DFT results

AgGaSn [I4mm] was studied in MACE-MPA-0 (machine-learned potential), where its elastic constant C11 equals 66.38 GPa, its elastic constant C12 equals 45.62 GPa, its elastic constant C13 equals 44.48 GPa, its elastic constant C33 equals 56.88 GPa and its elastic constant C44 equals -8.05 GPa.
GdAgAl₃ [I4mm] was studied in PW91, where its net magnetic moment equals 1.41 μB per atom.